Simulation summary

La₅NS₄(110) slab (I4/mmm), thickness t = 5.7 Å | DFT (PBEsol) | D(E) averaged from about 0.2 eV below to about 0.2 eV above E_F 0.490 states/eV per atom
ordered MoSe₀.₅Te₁.₅ (Cm), two-dimensional crystal, 2L | r2SCAN+rVV10 | mean NN distance 2.626 angstrom | height difference Δz between the highest and lowest atoms 10.68 angstrom | average interlayer spacing 7.012 angstrom